formula & symmetry & system & functional & remark & result \\
\hline
PbZnCd2SSe3 & Pm & - & GGA-PBEsol & - & direction-averaged optical dielectric constant 8.065; directionally averaged long-wavelength refractive index 2.840 \\
ScZrIrAg & F-43m & - & PET-MAD-S 1.6 (machine-learned potential) & - & formation energy from the elements -0.57 eV atom⁻¹ \\
La2YPt2 & P4/mbm & - & SG4 & - & mean density of states in a window of roughly ±0.4 eV centred on EF 0.969 states/eV per atom \\
Zr4CuSe4S4 & F-43m & (001) facet, d_slab = 5.2 Å & GGA-PBEsol & - & surface formation energy 0.55 J m-2 \\
A15 Nb3Si & Pm-3n & Bi substituting for Si, 12.5% Bi & HISS & - & mean density of states in a window of roughly ±0.4 eV centred on EF 0.785 states/eV per atom \\
rhombohedral chromium(III) chloride & - & isolated sheet, 2L & vdW-DF-cx & doubtful & CBM effective mass 5.31 m0 \\
Pt3Ni3Ge2Si4 & Pmm2 & Ga substituting for Si (site 3 of 4), 1 in 16 & optB88-vdW & doubtful: it includes the strain energy of another functional's geometry & ΔE_sub -0.46 eV \\
Sc4IrCu2In & R-3m & (11-20) facet, d_slab = 4.6 Å & GGA-PBEsol & - & mean density of states in a window of roughly ±0.2 eV centred on EF 0.968 states/eV per atom \\
CuInW2O8 & P2 & W(i)[0], 24 atoms per supercell, pure elements as reference & GGA-PBEsol & doubtful & energy of formation 3.33 eV \\
gadolinium pyrogermanate & C2/m & - & EV93 & - & maximum local spin moment 6.755 Bohr magnetons \\
L12 VRh3 & - & Sb(Rh), 1 of 24 replaced & GGA-PBEsol & - & ΔE_sub 0.19 eV \\
NiCu2Al & I4/mmm & (100) surface, 7.0 Å film & r²SCAN & - & surface formation energy 1.96 J m-2 \\
LiMgInO3 & Imm2 & - & HSEsol & - & calculated smallest direct gap 4.452 eV \\
Mg4Rh3Ni & R-3m & - & r2SCAN+rVV10 & - & mean density of states in a window of roughly ±0.4 eV centred on EF 0.509 states/eV per atom \\
Ti2TaCu6 & P6/mmm & Li(Cu), doped with 16.7% lithium & HSE & - & mean density of states in a window of roughly ±0.4 eV centred on EF 0.448 states/eV per atom \\
Hf5RuRh4 & - & (110) thin film, around 9 Å in thickness & vdW-DF2 & - & calculated band gap Eg 0.00 eV \\
Pt2ZnGa2 & P-3m1 & Ag(Pt), doped with 16.7% silver & r2SCAN+SOC & - & mean density of states in a window of roughly ±0.4 eV centred on EF 0.246 states/eV per atom \\
Ga3AlAs2Sb2 & Cmm2 & neutral Al-on-As antisite, 32-atom cell, from the pure elements & PET-OMat-S (machine-learned potential) & - & energy of formation 1.97 eV \\
PtCu2 & P-3m1 & - & HSE12s & - & mean density of states in a window of roughly ±0.2 eV centred on EF 0.260 states/eV per atom \\
Ba2Pt3Zn6 & P-62m & - & r²SCAN & - & formation energy from the elements -0.50 eV atom⁻¹ \\
Ni6Co2Cu3Al & Immm & - & EAM (force field) & - & average volume per atom 11.5 Å³ per atom \\
VPt6Pd & P4/mmm & O(i)[0], 32-site supercell & r2SCAN+rVV10 & - & mean density of states in a window of roughly ±0.4 eV centred on EF 0.987 states/eV per atom \\
ditantalum silicide & I4/mcm & Sn(Si), 1 of 8 replaced & optB88-vdW & doubtful: it includes the strain energy of another functional's geometry & ΔE_sub 2.90 eV \\
Zr3Au & P4/mmm & (110) facet, d_slab = 4.5 Å & HSE & doubtful: it includes the strain energy of another functional's geometry & surface formation energy 1.60 J m-2 \\
wurtzite-stannite copper zinc silicon selenide & - & Te(Cu), 1 of 8 replaced & r²SCAN & - & unit-cell parameter a 7.743 Å; unit cell dimension b 6.803 Å; length of lattice vector c 6.614 Å; change in average atomic volume 3.016 % \\
Ta2PtPd4 & C2/m & (100) facet, d_slab = 8.9 Å & r²SCAN & - & mean nearest-neighbor separation 2.661 Å; z_max − z_min of the slab's atomic positions 8.026 Å; shortest interatomic distance 2.602 Å \\
CaY2O4 & Cmcm & vanadium at the yttrium position, 1 of 8 replaced & SOGGA & - & total spin moment ms of the cell 1.999 Bohr magnetons; maximum local spin moment 1.737 Bohr magnetons \\
B2Al8P2Sb7As & Pm & - & DFT-LDA & doubtful: it includes the strain energy of another functional's geometry & E_mix (ref. BAl4PSb4 and BAl4PAs4, both R3m) -6.186 meV/atom \\
ZrTa5Al2C4 & P-3m1 & W(Ta) (site 3 of 3), 1 of 20 replaced & HSE & - & ΔE_sub 2.09 eV \\
Ba2LaTaO6 & C2/m & Mn substituting for Ta, 1 in 4 & DD-r2SCANH & - & calculated widest band gap in the vicinity of the Fermi level 3.061 eV; calculated E_LUMO − E_HOMO 1.123 eV; total spin moment ms of the cell 2 Bohr magnetons; maximum local spin moment 2.793 Bohr magnetons \\
URhIn & P-62m & (10-10) facet, d_slab = 12.3 Å & HSE & - & net spin moment 0.82 μB per atom \\
Ti4Fe3RuAl8 & P-43m & - & SCAN & doubtful: it includes the strain energy of another functional's geometry & formation energy from the elements -0.42 eV atom⁻¹ \\